Simulation summary

LDA predicts that Ag4TeF2 [I4/mmm] has a heat of formation of -0.29 eV atom⁻¹.
BEEF-vdW gives Pb2Co2Ir2FeMn [P-4m2] a heat of formation of 0.28 eV atom⁻¹.
AM05 gives orthorhombic Cu3Ge a heat of formation of -0.04 eV atom⁻¹.
r2SCAN gives RhAgK2Cl6 [Fm-3m] a heat of formation of -1.37 eV atom⁻¹.
r²SCAN+rVV10 gives InBi [P42/mnm] a heat of formation of 0.04 eV atom⁻¹.
PBEsol predicts that Fe3Nb2 [I4/mmm] has a heat of formation of -0.04 eV atom⁻¹.
r2SCAN gives Pd3MnTi4 [P4/mmm] a heat of formation of -0.46 eV atom⁻¹.
HSE06 gives Zn4CoMgO6 [P3] (remark: doubtful: it includes the strain energy of another functional's geometry) a heat of formation of -1.76 eV atom⁻¹.